First-principles data

formula; symmetry; case; functional; remark; result
vacancy-compensated Ga-doped Pca2₁ Hf0.5Zr0.5O2, Ga on 6.25% of cation sites and vacancies on 1.56% of O sites; -; Hf15Zr15Ga2O63 SQS (one configuration), (001) film strained biaxially by 0%, collective polarization reversal, o-t-o path; r2SCAN+rVV10; -; "average anion displacement relative to the cations 0.485 angstrom; effective charge of an anion over its travel -1.96 e"
wurtzite Al0.83Sc0.17N with Gd on 16.7% of the cation sites; -; stress-free, one quasi-random Al32Sc8Gd8N48 cell, uniform polarization reversal through the layered hexagonal structure; PBEsol; "the same calculation in r2SCAN+rVV10 missed its lab check; real films switch at far lower fields"; "forward intrinsic coercive field (maximum-slope estimate from the switching path) 16.2 MV/cm; intrinsic coercive field from max. dE/dP along the path, backward switching 18.6 MV/cm"
a-In-Ga-O (cation ratio In:Ga = 3:1); -; "Ga atom (bonded to 4 O; 3.21 Å from the defect) at interstitial H (charge -1; as H on metal; nearest metals Ga at 1.5 Å, Ga at 3.0 Å, In at 3.0 Å, Ga at 3.1 Å and Ga at 3.2 Å)"; LAK on r2SCAN geometries; "such values missed their lab check; a learned potential made the glass; usually not the lowest form at this charge"; C_Q (e²qQ/h) of ⁷¹Ga 19.0 MHz
isolated system of two neutral magnesium atoms; -; state: lowest found, energy reference: free atoms; scalar-relativistic Hartree-Fock; not checked against measurements; "V(r = 2.4 Å) 1.444 eV; V(r = 2.6 Å) 0.870 eV; V(r = 2.8 Å) 0.537 eV; V(r = 3 Å) 0.348 eV; V(r = 3.25 Å) 0.219 eV"
diamond-cubic Ge; -; substitutional Pd atom, 1 × 10²⁰ neutral defects per cubic centimeter; r2SCAN + T-matrix and Boltzmann transport; "this method missed its lab check; the change in the bonds probably reaches beyond the atoms calculated; rough, as its electronic state depends on the k-points; rough, as an atom is too loosely held to be harmonic; rough, as its distortion may be an artifact of one k-point"; "relative decrease in lattice thermal conductivity κ_L at 300 K 70 %; defect contribution to the thermal resistivity at 300 K 39 m K/kW"
amorphous In-Zn oxide (In:Zn = 1:2); -; "Zn atom (bonded to 5 O; 2.60 Å from the defect) at interstitial H (charge -1; as a hydroxyl; nearest metals Zn at 2.3 Å, Zn at 2.6 Å, Zn at 2.6 Å, Zn at 2.6 Å and Zn at 2.7 Å)"; HSE06 on r2SCAN geometries; "such values missed their lab check; a learned potential made the glass; it may ionize in a larger cell; metals trap two of the electrons, and in HSE06 such forms are almost never as stable as charge +1"; ⁶⁷Zn quadrupolar coupling constant C_Q -20.6 MHz
trisilylamine adsorbed on dried amorphous SiO2, with strained, exposed Si and 1.4 free OH per nm²; -; coverage 0.69 per nm², reacted: split into Si2NH6 (on Si) and SiH3 (on O), 1 Si-N bond opened; r2SCAN+rVV10; "this method missed its lab check; one small patch, and a learned potential made the glass; the surface is metastable, as it has a lower form; other products may be lower"; reactive chemisorption energy, gas-phase reference (negative = exothermic) -2.53 eV
the gas-phase reaction TaCl4(hfac) → TaCl4 + hfac; -; hfac: hexafluoroacetylacetonato; r2SCAN-D4//PBE0-D3(BJ); not checked against measurements; BDE_298 405.2 kJ mol⁻¹
wurtzite ZnO; -; Co atom occupying a Zn lattice site, charge +1, spin 2, about Cs symmetry, nucleus: Zn with 4 O at 1.96 to 2.02 Å, 3.24 Å from the atom with the most spin; HSE06; -; "⁶⁷Zn quadrupolar coupling constant C_Q 10.9 MHz; asymmetry parameter of the electric-field-gradient (EFG) tensor 0.18; site spin magnetisation (Voronoi-cell integration) 0.005 electrons; p-orbital spin population in the atom's PAW sphere 0.002 electrons; d contribution to the site's PAW-sphere spin magnetisation 0.003 electrons"
gas-phase ion-pair formation e⁻ + Co(CO)(NO)(NCMe) → Co(CO)(NO)⁻ + MeCN⁺ + e⁻; -; NCMe: acetonitrile; PBE0-D3(BJ)//ωB97X-D3(BJ); not checked against measurements; thermodynamic threshold (T = 0 K) 11.40 eV
4H-SiC(0001), with one H on each top Si atom, after adsorbing 6.1 O per nm²; -; reaction O(g) → O(surface), surface area of 0.98 nm² per cell; HSE06//r2SCAN+rVV10; "r2SCAN+rVV10 missed its lab check on metals; a rebuilt layer, which a real surface needn't reach; on the hexagonally stacked one of this polytype's two terraces; this coverage is unstable against its neighbours, or a lower structure was missed"; average reaction energy from zero to this coverage -6.39 eV
isolated Ir_ad on pseudomorphic Ir_2ML/Ru(0001); -; -; RPBE; "the same calculation in r2SCAN+rVV10 missed its lab check on metal adatoms; the added element's arrangement is assumed"; adatom adsorption energy, E_ads = E(slab+atom) − E(slab) − E(atom) -5.030 eV
bare (001) surface of C54-TiSi2; -; "surface Ti atom (bonded to 7 Si, and to Ga and C of the adsorbate; level with the adsorbate-free surface's top heavy atom) beside reacted GaMe3 (split into C2H6Ga (on Si and Ti) and CH3 (on Si and Ti)), coverage = 0.64/nm2"; PBEsol ΔSCF on r2SCAN+rVV10 geometries; "its lab check passed, but had no case like this; the thin slab distorts; the surface is metastable, as it has a lower form; other products may be lower"; Ti 2p3/2 binding energy shift relative to the substrate peak 0.58 eV
reaction 3 MoH2Cp2(g) + 2 Si2Cl6(g) → Mo3Si(s) + 3 SiCl4(g) + 6 CpH(g); -; -; r2SCAN+rVV10//rev-vdW-DF2; this method missed its lab check, putting depositions too far uphill; "ΔE_elec of reaction -0.63 eV; ΔG_rxn (200 °C, each gas at 1 bar) -3.54 eV; ΔG_rxn (300 °C, each gas at 1 bar) -4.17 eV; ΔG_rxn (400 °C, each gas at 1 bar) -4.78 eV"
Ru_Ta in Al3Ta(110) (Al-terminated, site depth 4.0 Å); -; -; RPBE on rescaled rev-vdW-DF2 geometries; the same calculation in rev-vdW-DF2 missed its lab check on pure metals; E_sub (Ru replacing Ta, solid Ru and Ta as references) -0.03 eV
Ta2C; P-3m1, #164; vacancy-mediated migration of Cu, substituting for Ta, as a complex with a vacant Ta site; r2SCAN; -; "Cu magnetic moment in the lowest-energy configuration 0.0 μ_B; relaxation volume in the lowest-energy state -4.5 Å³; shortest Cu–C interatomic distance in the most stable configuration 2.15 angstrom"
In-Ga-Zn oxide (amorphous, 10:1:1 metal atomic ratio); -; O atom (of those within 4 Å) whose 1s level changes most at an O vacancy holding one H (charge +1); LAK ΔSCF on r2SCAN geometries; "not checked against measurements; a learned potential made the glass; without the cell's charged background, about 0.2 eV higher per unit of positive charge"; "site-averaged O 1s CLS (12 sites, site BE minus mean O BE in the defect-free film) 0.32 eV; O 1s binding energy minus its mean over O atoms in the defect-free film, lowest of 12 sites -0.20 eV; O 1s core-level shift (CLS) from the mean O 1s BE of the defect-free film, maximum across 12 sites 0.88 eV; site-averaged O 1s CLS in 3-fold indium coordination (3 sites, site BE minus mean O BE in the defect-free film) 0.11 eV; site-averaged O 1s CLS in 4-fold indium coordination (3 sites, site BE minus mean O BE in the defect-free film) 0.19 eV"
Rh(CH2CHCH2)3* dissociation into Rh(CH2CHCH2)2* and CH2CHCH2* on Rh(111); -; -; harmonic transition-state theory on RPBE//rev-vdW-DF2; "it probably has a faster way to split; the saddle is mainly another motion than the bond's breaking"; "log₁₀(k_−1/s⁻¹), reverse step, per site with θ = 1 for each reacting adsorbate, T = 300 °C -7.3; log10 of the fraction of gas-phase collisions with the surface that lead to reaction at 300 °C -11.6"
chlorinated monoclinic HfO2(-111) surface at a Cl coverage of 9.2 nm⁻²; -; reaction Hf* + 4 Cl* + HI(g) → Hf vacancy + HfCl3I(g) + HCl(g) at a top Hf atom (originally bonded to 4 O and 3 Cl), surface area of 1.31 nm² per cell; HSE06-D3(BJ)//r2SCAN+rVV10; "r2SCAN+rVV10 missed its lab check on which materials etch; includes the strain of a crowded layer; may include a rearrangement of the surface"; overall reaction energy per atom removed 1.97 eV
Ti(N(CH3)2)Cl2* on Al-terminated Al3Ti(110); -; -; rev-vdW-DF2; -; "shortest Ti-Ti bond length at the adsorbate/surface interface 2.75 angstrom; smallest bond length between Ti of the adsorbate and Al of the surface 2.83 angstrom; smallest bond length between N of the adsorbate and Al of the surface 2.00 angstrom; smallest bond length between Cl of the adsorbate and Al of the surface 2.44 angstrom; Ti–N bond distance in the adsorbate 2.09 angstrom; C–N bond distance in the adsorbate 1.48 angstrom"
missing oxygen atom in amorphous Ga-Zn oxide with an Ga-to-Zn atomic ratio of 1:1; -; number of atoms: 162, sample index: 6, Fermi level: CBM, reference: ½O2; HSE06; "a learned potential made the glass; not checked against measurements"; "formation energy of the energetically most favourable site, charge +2 3.45 eV; formation energy of the energetically most favourable site, charge 0 2.77 eV"
Co(CO)2(NO) adsorbed on the Co/Si-terminated CoSi2(110) surface; -; -; rev-vdW-DF2; -; "adsorbate net charge from Bader charge analysis -0.49 e; change in work function due to adsorption of one adsorbate per 1.21 nm² 0.32 eV; maximum harmonic vibrational wavenumber of the adsorbate 1873 1/cm"
the gas-phase reaction BiH2(OH) → BiH + H2O; -; -; r2SCAN-D4//PBE0-D3(BJ); "not checked against measurements; spin-orbit coupling is treated only roughly"; enthalpy of reaction at 298 K -3.6 kJ mol⁻¹
an isolated pair of neutral F and Cs atoms; -; lowest electronic state found, classical scattering by the repulsive part of the potential, Cs striking F at rest, by laboratory energy; scalar-relativistic r2SCAN; not checked against measurements; "nuclear stopping cross-section S_n(E) at E = 800 eV 574 eV Å²; nuclear stopping cross-section S_n(E) at E = 2399 eV 1070 eV Å²; nuclear stopping cross-section S_n(E) at E = 7996 eV 1750 eV Å²; nuclear stopping cross-section S_n(E) at E = 23987 eV 2430 eV Å²"
gas-phase reaction e + Ru(PH3) → Ru⁺ + PH3 + 2e; -; -; PBE0-D3(BJ)//ωB97X-D3(BJ); "not checked against measurements; a species has a lower, rearranged form; an atom's spin-orbit lowering may be too small"; thermodynamic threshold (T = 0 K) 8.40 eV
gas-phase dissociative electron attachment e⁻ + MoCp(allyl)(CO) → MoCp(CO) + allyl⁻; -; -; B2GP-PLYP-D3(BJ)//ωB97X-D3(BJ); "not checked against measurements; a ground state's spin is unsure; spin-contaminated"; thermodynamic threshold (T = 0 K) 3.16 eV
PtAl; P213, #198; freestanding [111]-oriented nanowire, 1.18 nm in diameter,, 64 atoms/cell, cell formula Al32Pt32; RPBE on rescaled r2SCAN geometries; -; DOS at E_F 0.431 states/(eV atom)
a-Si3N4 with 4.3 NH2/nm² and 4.3 NH/nm²; -; "reaction N-H* + MoCl5 → N-MoCl4* + HCl at a full inhibitor layer of benzotriazole (bound by benzotriazole + NH2* → C6H4N3* + NH3; 3.4 per nm²), A = 1.16 nm² per cell"; r2SCAN+rVV10; "not checked against measurements; its edge-sharing tetrahedra may be unusually reactive; one patch of a glass that a learned potential made; other bonds change too; the slab has a lower form"; ΔE_rxn (separated reactants → separated products) 0.81 eV
bare anatase TiO2(101); -; ordered monolayer of the carboxylic acid C9H18O2 (R-COOH → RCOO* + H*, R = octyl, H* on a surface anion), 5.17 molecules per nm², 2 per cell; rev-vdW-DF2; this kind of calculation missed its lab check; z_max(molecules) − z_max(uncoated surface), excluding H atoms 12.2 angstrom
clean Ir(111); -; "Cl atom (in Cl2Ti; bonded to Ti, and to Ir of the surface) of the adsorbed product of the step TiCl3* → TiCl2* + Cl* (earlier: TiCl4 dissociates at its bond to Cl), coverage = 0.98/nm2"; RPBE ΔSCF on r2SCAN+rVV10 geometries; "its lab check passed, but had no case like this; the product may have lower forms"; Cl 2p3/2 binding energy (referenced to the Fermi level, calibrated to one measured line) 198.58 eV
dissociation of adsorbed SiI2 into adsorbed SiI and adsorbed I on the Ru/Si-terminated (110) surface of CsCl-type RuSi; -; -; harmonic transition-state theory on r2SCAN+rVV10//rev-vdW-DF2; the same calculation in rev-vdW-DF2 missed its lab check on barriers; "log10 k_f(200 °C) in s⁻¹ 12.8; log10 k_f(300 °C) in s⁻¹ 12.7; log10 k_f(400 °C) in s⁻¹ 12.6; log₁₀(k_−1/s⁻¹), reverse step, per site with θ = 1 for each reacting adsorbate, T = 300 °C 8.0; log10 of the fraction of gas-phase collisions with the surface that lead to reaction at 300 °C 0.0"
t-ZrO2 (001) slab in vacuum (P42/nmc, 4 cation layers); -; indexing cell: 3.6 × 3.6 × 5.2 Å, in-plane lattice: relaxed, reference area: as cut, surfaces: bare; HSE06 on r2SCAN+rVV10 geometries; "not checked against measurements; the film left that phase as it relaxed, and what it became depends on the search; the k-mesh can miss a band edge"; "ionisation potential averaged over the two faces 9.17 eV; mean electron affinity of the two faces 3.50 eV; calculated energy band gap (counting any surface states) 5.67 eV"